Computed values

With HSE06@PBE, we obtain for the (11-20) surface plane of GeSeSn2Te2 (space group P3m1) (4.3 Å slab) a conduction band minimum below the vacuum level of 3.66 eV.

Calculations on an atomically thin sheet of SbScSeTe2 with GGA-PBEsol (remark: doubtful) yield a conduction band minimum below the vacuum level of 4.92 eV.